Calculated properties

zircon-type HfSiO4, N_O–Ti_Hf pair, charge -1, atom: Hf with 7 O at 2.10 to 2.30 Å and 1 N at 2.25 Å, 2.2 Å from the defect | r²SCAN | Bader charge of Hf (ground state): 2.70 e | change in the Bader charge of Hf (from the perfect crystal): -0.04 e
pristine monoclinic HfO2(001), surface Hf atom (bonded to 4 O and 2 H; 0.8 Å below the adsorbate-free surface's top heavy atom) beside reacted Si2H6 (split into H5Si2 (on Hf and O) and H (on Hf)), adsorption density 0.95 nm⁻² | r²SCAN on r²SCAN+rVV10 geometries (remark: the surface is metastable, as it has a lower form; other products may be lower) | Bader charge of Hf (ground state): 2.46 e | Bader charge of Hf (with the core hole, counting its charge): 2.54 e